formula & space group & theory & V/N [A^3/atom] \\
\hline
PdPt3Ge4 & Pm & SevenNet-0 (machine-learned potential) & 16.8 \\